Simulation summary

OH-terminated SiO2(101) (α-cristobalite, single silanols, 4.9 OH nm⁻²), etch step (*O)3SiCl + Cl2(g) → (*O)2SiCl2 + *OCl (Cl2 breaking the Si-O back bond), 1.63 nm² cell by HSE06-D3(BJ)//r2SCAN+rVV10 (remark: r2SCAN+rVV10 missed its lab check on barriers; a lower path may exist) -> intrinsic activation barrier (referenced to the adsorbed reactants) 3.15 eV, transition state energy E_TS referenced to the free reactants 2.79 eV, activation energy of the reverse reaction 0.68 eV, ΔE‡_overall (maximum of E_j − E_i with state j after state i) 3.15 eV
clean Si(001)-(2×1) under −1.5% biaxial strain, reaction SiH2Cl2(g) → SiH2Cl* + Cl* (dissociative adsorption; the two halves go to the two atoms of one dimer) at whichever two nearby dimer atoms give the lowest path (bare Si and bare Si), 2.29 nm² cell by RPBE//r2SCAN+rVV10 (remark: r2SCAN+rVV10 missed its lab check on barriers) -> transition-state energy relative to the adsorbed state 0.13 eV, relative energy of the transition state (zero = separated reactants) 0.24 eV, reverse reaction barrier 1.72 eV, overall barrier height, largest energy difference between any state and a later, higher one 0.24 eV